Relaxed structures from a DFT study of these cases, among others:
- a bilayer of ZrSSe (S-Zr-Se from the bottom) on SnSe2 in AbC AbC stacking; sites lettered from the bottom, anions in capitals, strained to a common lattice
- a bilayer of ZrSSe (S-Zr-Se from the bottom) on SnSe2 in AbC BcA stacking; sites lettered from the bottom, anions in capitals, strained to a common lattice
- a bilayer of ZrSSe (S-Zr-Se from the bottom) on SnSe2 midway between AbC AbC and AbC BcA stacking; sites lettered from the bottom, anions in capitals, strained to a common lattice
- a bilayer of ZrSSe (S-Zr-Se from the bottom) on SnSe2 in AbC CaB stacking; sites lettered from the bottom, anions in capitals, strained to a common lattice
- a bilayer of ZrSSe (S-Zr-Se from the bottom) on SnSe2 sliding from AbC AbC to AbC BcA stacking; sites lettered from the bottom, anions in capitals, strained to a common lattice
- a bilayer of ZrSSe (S-Zr-Se from the bottom) on SnSe2 with its upper layer shifted 1/6 of the cell's long diagonal from AbC CaB stacking; sites lettered from the bottom, anions in capitals, strained to a common lattice
- a bilayer of ZrSSe (S-Zr-Se from the bottom) on SnSe2 with its upper layer shifted 5/12 of the cell's long diagonal from AbC CaB stacking; sites lettered from the bottom, anions in capitals, strained to a common lattice
- a bilayer of ZrSSe (S-Zr-Se from the bottom) on SnSe2 with its upper layer shifted 7/12 of the cell's long diagonal from AbC CaB stacking; sites lettered from the bottom, anions in capitals, strained to a common lattice

They can include metastable forms, forms that only their symmetry keeps from distorting, and reference structures, such as a clean host or a free molecule. Many lattices were held, and may come from another functional.

A free-standing sheet (1 S, 3 Se, 1 Sn and 1 Zr atoms), relaxed in r2SCAN+rVV10:
6
Lattice="3.2676 -1.8866 0 3.2676 1.8866 0 0 0 24" pbc="T T F"
Se 0 0 7.075
Sn 2.178 0 8.669
Se 4.357 0 10.265
S 4.357 0 13.952
Zr 0 0 15.32
Se 2.178 0 16.922

A free-standing sheet (1 S, 3 Se, 1 Sn and 1 Zr atoms), relaxed in r2SCAN+rVV10 with the layers' lateral shift held:
6
Lattice="3.2676 -1.8866 0 3.2676 1.8866 0 0 0 24" pbc="T T F"
Se 0.007 0 7.203
Sn 2.182 0 8.797
Se 4.346 0 10.393
S 5.45 0 13.824
Zr 1.087 0 15.193
Se 3.266 0 16.795

A free-standing sheet (1 S, 3 Se, 1 Sn and 1 Zr atoms), relaxed in r2SCAN+rVV10:
6
Lattice="3.2676 -1.8866 0 3.2676 1.8866 0 0 0 24" pbc="T T F"
Se 0 0 7.374
Sn 2.178 0 8.968
Se 4.357 0 10.562
S 0 0 13.652
Zr 2.178 0 15.023
Se 4.357 0 16.625

A free-standing sheet (1 S, 3 Se, 1 Sn and 1 Zr atoms), relaxed in r2SCAN+rVV10 with the layers' lateral shift held:
6
Lattice="3.2676 -1.8866 0 3.2676 1.8866 0 0 0 24" pbc="T T F"
Se 6.53 0 7.345
Sn 2.176 0 8.939
Se 4.365 0 10.533
S 0.543 0 13.682
Zr 2.724 0 15.052
Se 4.903 0 16.654

A free-standing sheet (1 S, 3 Se, 1 Sn and 1 Zr atoms), relaxed in r2SCAN+rVV10 with the layers' lateral shift held:
6
Lattice="3.2676 -1.8866 0 3.2676 1.8866 0 0 0 24" pbc="T T F"
Se 6.531 0 7.309
Sn 2.177 0 8.902
Se 4.363 0 10.498
S 1.089 0 13.718
Zr 3.268 0 15.088
Se 5.446 0 16.69

A free-standing sheet (1 S, 3 Se, 1 Sn and 1 Zr atoms), relaxed in r2SCAN+rVV10 with the layers' lateral shift held:
6
Lattice="3.2676 -1.8866 0 3.2676 1.8866 0 0 0 24" pbc="T T F"
Se 6.535 0 7.314
Sn 2.178 0 8.907
Se 4.358 0 10.502
S 1.635 0 13.713
Zr 3.812 0 15.083
Se 5.99 0 16.685

A free-standing sheet (1 S, 3 Se, 1 Sn and 1 Zr atoms), relaxed in r2SCAN+rVV10:
6
Lattice="3.2676 -1.8866 0 3.2676 1.8866 0 0 0 24" pbc="T T F"
Se 0 0 7.335
Sn 2.178 0 8.928
Se 4.357 0 10.522
S 2.178 0 13.693
Zr 4.357 0 15.062
Se 0 0 16.664

A free-standing sheet (1 S, 3 Se, 1 Sn and 1 Zr atoms), relaxed in r2SCAN+rVV10 with the layers' lateral shift held:
6
Lattice="3.2676 -1.8866 0 3.2676 1.8866 0 0 0 24" pbc="T T F"
Se 6.531 0 7.193
Sn 2.176 0 8.787
Se 4.364 0 10.382
S 3.265 0 13.835
Zr 5.448 0 15.203
Se 1.091 0 16.805

A free-standing sheet (1 S, 3 Se, 1 Sn and 1 Zr atoms), relaxed in rev-vdW-DF2:
6
Lattice="3.2667 -1.886 0 3.2667 1.886 0 0 0 24" pbc="T T F"
Se 0 0 7.094
Sn 2.178 0 8.72
Se 4.356 0 10.349
S 4.356 0 13.915
Zr 0 0 15.285
Se 2.178 0 16.904

A free-standing sheet (1 S, 3 Se, 1 Sn and 1 Zr atoms), relaxed in rev-vdW-DF2 with the layers' lateral shift held:
6
Lattice="3.2667 -1.886 0 3.2667 1.886 0 0 0 24" pbc="T T F"
Se 0.009 0 7.218
Sn 2.182 0 8.844
Se 4.342 0 10.473
S 5.448 0 13.79
Zr 1.087 0 15.162
Se 3.265 0 16.781

A free-standing sheet (1 S, 3 Se, 1 Sn and 1 Zr atoms), relaxed in rev-vdW-DF2:
6
Lattice="3.2667 -1.886 0 3.2667 1.886 0 0 0 24" pbc="T T F"
Se 0 0 7.381
Sn 2.178 0 9.006
Se 4.356 0 10.633
S 0 0 13.626
Zr 2.178 0 15.001
Se 4.356 0 16.62

A free-standing sheet (1 S, 3 Se, 1 Sn and 1 Zr atoms), relaxed in rev-vdW-DF2 with the layers' lateral shift held:
6
Lattice="3.2667 -1.886 0 3.2667 1.886 0 0 0 24" pbc="T T F"
Se 6.527 0 7.352
Sn 2.175 0 8.977
Se 4.365 0 10.605
S 0.543 0 13.655
Zr 2.723 0 15.029
Se 4.901 0 16.648

A free-standing sheet (1 S, 3 Se, 1 Sn and 1 Zr atoms), relaxed in rev-vdW-DF2 with the layers' lateral shift held:
6
Lattice="3.2667 -1.886 0 3.2667 1.886 0 0 0 24" pbc="T T F"
Se 6.528 0 7.316
Sn 2.176 0 8.941
Se 4.363 0 10.569
S 1.088 0 13.692
Zr 3.267 0 15.065
Se 5.445 0 16.684

A free-standing sheet (1 S, 3 Se, 1 Sn and 1 Zr atoms), relaxed in rev-vdW-DF2 with the layers' lateral shift held:
6
Lattice="3.2667 -1.886 0 3.2667 1.886 0 0 0 24" pbc="T T F"
Se 6.532 0 7.318
Sn 2.177 0 8.943
Se 4.357 0 10.571
S 1.634 0 13.691
Zr 3.811 0 15.063
Se 5.989 0 16.682

A free-standing sheet (1 S, 3 Se, 1 Sn and 1 Zr atoms), relaxed in rev-vdW-DF2:
6
Lattice="3.2667 -1.886 0 3.2667 1.886 0 0 0 24" pbc="T T F"
Se 0 0 7.335
Sn 2.178 0 8.96
Se 4.356 0 10.587
S 2.178 0 13.674
Zr 4.356 0 15.046
Se 0 0 16.664

A free-standing sheet (1 S, 3 Se, 1 Sn and 1 Zr atoms), relaxed in rev-vdW-DF2 with the layers' lateral shift held:
6
Lattice="3.2667 -1.886 0 3.2667 1.886 0 0 0 24" pbc="T T F"
Se 6.529 0 7.202
Sn 2.175 0 8.827
Se 4.362 0 10.457
S 3.264 0 13.807
Zr 5.445 0 15.178
Se 1.091 0 16.797

A free-standing sheet (1 S, 3 Se, 1 Sn and 1 Zr atoms), relaxed in optB86b-vdW:
6
Lattice="3.2615 -1.883 0 3.2615 1.883 0 0 0 24" pbc="T T F"
Se 0 0 7.092
Sn 2.174 0 8.719
Se 4.349 0 10.348
S 4.349 0 13.911
Zr 0 0 15.284
Se 2.174 0 16.905

A free-standing sheet (1 S, 3 Se, 1 Sn and 1 Zr atoms), relaxed in optB86b-vdW with the layers' lateral shift held:
6
Lattice="3.2615 -1.883 0 3.2615 1.883 0 0 0 24" pbc="T T F"
Se 0.009 0 7.213
Sn 2.179 0 8.839
Se 4.336 0 10.468
S 5.439 0 13.789
Zr 1.085 0 15.164
Se 3.26 0 16.785

A free-standing sheet (1 S, 3 Se, 1 Sn and 1 Zr atoms), relaxed in optB86b-vdW:
6
Lattice="3.2615 -1.883 0 3.2615 1.883 0 0 0 24" pbc="T T F"
Se 0 0 7.375
Sn 2.174 0 9
Se 4.349 0 10.626
S 0 0 13.627
Zr 2.174 0 15.004
Se 4.349 0 16.626

A free-standing sheet (1 S, 3 Se, 1 Sn and 1 Zr atoms), relaxed in optB86b-vdW with the layers' lateral shift held:
6
Lattice="3.2615 -1.883 0 3.2615 1.883 0 0 0 24" pbc="T T F"
Se 6.517 0 7.347
Sn 2.171 0 8.972
Se 4.358 0 10.599
S 0.542 0 13.655
Zr 2.718 0 15.032
Se 4.893 0 16.653

A free-standing sheet (1 S, 3 Se, 1 Sn and 1 Zr atoms), relaxed in optB86b-vdW with the layers' lateral shift held:
6
Lattice="3.2615 -1.883 0 3.2615 1.883 0 0 0 24" pbc="T T F"
Se 6.518 0 7.31
Sn 2.172 0 8.936
Se 4.355 0 10.564
S 1.087 0 13.692
Zr 3.262 0 15.068
Se 5.436 0 16.689

A free-standing sheet (1 S, 3 Se, 1 Sn and 1 Zr atoms), relaxed in optB86b-vdW with the layers' lateral shift held:
6
Lattice="3.2615 -1.883 0 3.2615 1.883 0 0 0 24" pbc="T T F"
Se 6.522 0 7.312
Sn 2.174 0 8.937
Se 4.35 0 10.565
S 1.631 0 13.691
Zr 3.805 0 15.067
Se 5.979 0 16.687

A free-standing sheet (1 S, 3 Se, 1 Sn and 1 Zr atoms), relaxed in optB86b-vdW:
6
Lattice="3.2615 -1.883 0 3.2615 1.883 0 0 0 24" pbc="T T F"
Se 0 0 7.33
Sn 2.174 0 8.954
Se 4.349 0 10.582
S 2.174 0 13.674
Zr 4.349 0 15.049
Se 0 0 16.67

A free-standing sheet (1 S, 3 Se, 1 Sn and 1 Zr atoms), relaxed in optB86b-vdW with the layers' lateral shift held:
6
Lattice="3.2615 -1.883 0 3.2615 1.883 0 0 0 24" pbc="T T F"
Se 6.518 0 7.199
Sn 2.172 0 8.824
Se 4.356 0 10.453
S 3.259 0 13.804
Zr 5.437 0 15.179
Se 1.089 0 16.8

A free-standing sheet (1 S, 3 Se, 1 Sn and 1 Zr atoms), relaxed in LDA:
6
Lattice="3.2152 -1.8563 0 3.2152 1.8563 0 0 0 24" pbc="T T F"
Se 0 0 7.189
Sn 2.143 0 8.793
Se 4.287 0 10.401
S 4.287 0 13.843
Zr 0 0 15.205
Se 2.143 0 16.808

A free-standing sheet (1 S, 3 Se, 1 Sn and 1 Zr atoms), relaxed in LDA with the layers' lateral shift held:
6
Lattice="3.2152 -1.8563 0 3.2152 1.8563 0 0 0 24" pbc="T T F"
Se 0.007 0 7.318
Sn 2.147 0 8.921
Se 4.276 0 10.53
S 5.361 0 13.713
Zr 1.071 0 15.077
Se 3.214 0 16.68

A free-standing sheet (1 S, 3 Se, 1 Sn and 1 Zr atoms), relaxed in LDA:
6
Lattice="3.2152 -1.8563 0 3.2152 1.8563 0 0 0 24" pbc="T T F"
Se 0 0 7.488
Sn 2.143 0 9.091
Se 4.287 0 10.696
S 0 0 13.541
Zr 2.143 0 14.91
Se 4.287 0 16.513

A free-standing sheet (1 S, 3 Se, 1 Sn and 1 Zr atoms), relaxed in LDA with the layers' lateral shift held:
6
Lattice="3.2152 -1.8563 0 3.2152 1.8563 0 0 0 24" pbc="T T F"
Se 6.424 0 7.459
Sn 2.141 0 9.061
Se 4.296 0 10.668
S 0.535 0 13.571
Zr 2.679 0 14.939
Se 4.824 0 16.541

A free-standing sheet (1 S, 3 Se, 1 Sn and 1 Zr atoms), relaxed in LDA with the layers' lateral shift held:
6
Lattice="3.2152 -1.8563 0 3.2152 1.8563 0 0 0 24" pbc="T T F"
Se 6.424 0 7.42
Sn 2.141 0 9.023
Se 4.295 0 10.631
S 1.071 0 13.61
Zr 3.216 0 14.977
Se 5.359 0 16.579

A free-standing sheet (1 S, 3 Se, 1 Sn and 1 Zr atoms), relaxed in LDA with the layers' lateral shift held:
6
Lattice="3.2152 -1.8563 0 3.2152 1.8563 0 0 0 24" pbc="T T F"
Se 6.428 0 7.418
Sn 2.143 0 9.02
Se 4.29 0 10.627
S 1.608 0 13.614
Zr 3.751 0 14.98
Se 5.894 0 16.581

A free-standing sheet (1 S, 3 Se, 1 Sn and 1 Zr atoms), relaxed in LDA:
6
Lattice="3.2152 -1.8563 0 3.2152 1.8563 0 0 0 24" pbc="T T F"
Se 0 0 7.434
Sn 2.143 0 9.036
Se 4.287 0 10.643
S 2.143 0 13.598
Zr 4.287 0 14.963
Se 0 0 16.565

A free-standing sheet (1 S, 3 Se, 1 Sn and 1 Zr atoms), relaxed in LDA with the layers' lateral shift held:
6
Lattice="3.2152 -1.8563 0 3.2152 1.8563 0 0 0 24" pbc="T T F"
Se 6.428 0 7.297
Sn 2.142 0 8.901
Se 4.291 0 10.509
S 3.214 0 13.734
Zr 5.359 0 15.098
Se 1.073 0 16.7

A free-standing sheet (1 S, 3 Se, 1 Sn and 1 Zr atoms), relaxed in r2SCAN+rVV10 with the layers' lateral shift held:
6
Lattice="3.2676 -1.8866 0 3.2676 1.8866 0 0 0 24" pbc="T T F"
Se 3.265 1.88 7.262
Sn 2.177 -0.003 8.856
Se 4.361 0.01 10.451
S 1.089 0.468 13.766
Zr 3.268 0.473 15.135
Se 5.446 0.474 16.738
